optB88-vdW gives hexagonal Re3Ni (P63/mmc, no. 194) a density of states within about 0.2 eV of the Fermi energy of 0.426 states/eV per atom. LDA (VWN) predicts that a (10-10)-oriented surface of hexagonal SiC (P63/mmc, no. 194) (12.4 Å slab) has a density of states within about 0.2 eV of the Fermi energy of 0.355 states/eV per atom.